With DFT (r2SCAN), we obtain for the (21-30) face of GdCo in P6<sub>3</sub>/mmc, #194 a work function Φ of 3.19 eV.
With DFT (r2SCAN), we obtain for the (101) face of rutile niobium dioxide a work function Φ of 3.91 eV.